At the DFT (PBEsol) level, Co5Pd3 (R3m) shows a net magnetic moment μ of 1.2 Bohr magnetons per atom.